| compound | space group | system | functional | calculated direct band gap [eV] |
|---|---|---|---|---|
| CClN | Pmmn | at 3 GPa | SCAN | 6.197 |